DFT results

compound; system; method; remark; result
alpha-Ge; point defect Ti_i, at the measured lattice, charge +2, spin 1, about C3v symmetry, nucleus: Ge with 4 Ge at 2.44 to 2.45 Å, 6.18 Å from the atom with the most spin, mean of 3 alike; PBEsol on HSE06 geometries; -; spin density integrated over the atom's Voronoi cell 0.002 electrons
theta-Al2O3; Hf_Al–Hf_Al pair, ground-state structure at each charge state q; DD-r²SCAN; not checked against measurements; "lowest eigenvalue of the elastic dipole tensor in charge state 0 (positive for lattice expansion) 22.5 eV; intermediate principal elastic dipole component, charge 0 (sign convention: positive = expansive) 28.8 eV; largest principal value of the elastic dipole tensor in charge state 0 (positive for lattice expansion) 36.8 eV"
gallium zinc oxide (amorphous, 5 Ga per 1 Zn); "O atom (bonded to 3 Ga; 3.39 Å from the defect) at interstitial H (charge +1; as a hydroxyl; nearest metals Ga at 2.4 Å, Zn at 2.5 Å, Ga at 3.0 Å, Ga at 3.1 Å and Ga at 3.2 Å)"; DFT (r2SCAN); "such values missed their lab check; a learned potential made the glass"; "electric quadrupole coupling constant C_Q of the O-17 nucleus 5.75 MHz; asymmetry parameter of the nuclear quadrupole interaction 0.36"
gallium zinc oxide (amorphous, 1 Ga per 1 Zn); "Ga atom (bonded to 4 O; 3.49 Å from the defect) at an O vacancy holding one H (charge -1; as H on metal; the missing O was bonded to 2 Ga and 1 Zn; nearest metals Ga at 1.9 Å, Zn at 2.1 Å, Ga at 2.6 Å, Zn at 3.0 Å and Zn at 3.1 Å)"; LAK on r²SCAN geometries; "such values missed their lab check; a learned potential made the glass; metals trap two of the electrons"; ⁷¹Ga quadrupolar coupling constant C_Q 16.8 MHz